golden rule with model ε(q) on k·p from HSE with spin-orbit coupling, exact exchange interpolated by composition run on In2PSb at −2% strain finished: log10 of the direct hole Auger coefficient C_p = -26.15 cm⁶/s
VASP (HSE06, coarse mesh) run on +1.6%-strained Ga2In2As3P finished: log10 of the direct hole Auger coefficient C_p = -28.53 cm⁶/s, min(ΔE_ΓX, ΔE_ΓL) = 0.519 eV
golden rule with model ε(q) on k·p from HSE with spin-orbit coupling, exact exchange interpolated by composition run on In4As3Sb at −1% strain finished: log10 of the direct hole Auger coefficient C_p = -25.83 cm⁶/s
VASP (HSE06, coarse mesh) run on InAs at +1.2% strain finished: log10 of the direct hole Auger coefficient C_p = -27.49 cm⁶/s, min(ΔE_ΓX, ΔE_ΓL) = 1.19 eV
VASP (HSE06, coarse mesh) run on −2%-strained AlIn3Sb4 finished: log10 of the direct hole Auger coefficient C_p = -28.86 cm⁶/s, min(ΔE_ΓX, ΔE_ΓL) = 0.256 eV
golden rule with model ε(q) on k·p from HSE with spin-orbit coupling, exact exchange interpolated by composition run on −2%-strained AlGaIn2Sb4 finished: log10 of the direct hole Auger coefficient C_p = -29.65 cm⁶/s
golden rule with model ε(q) on k·p from HSE with spin-orbit coupling, exact exchange interpolated by composition run on +1.5%-strained GaInSb2 finished: log10 of the direct hole Auger coefficient C_p = -25.99 cm⁶/s
VASP (HSE06, coarse mesh) run on +2%-strained GaIn3As4 finished: log10 of the direct hole Auger coefficient C_p = -27.88 cm⁶/s, min(ΔE_ΓX, ΔE_ΓL) = 0.689 eV
golden rule with model ε(q) on k·p from HSE with spin-orbit coupling, exact exchange interpolated by composition run on +2%-strained GaSb finished: log10 of the direct hole Auger coefficient C_p = -27.78 cm⁶/s
golden rule with model ε(q) on k·p from HSE with spin-orbit coupling, exact exchange interpolated by composition run on −0.8%-strained Ga3InSb4 finished: log10 of the direct hole Auger coefficient C_p = -27.35 cm⁶/s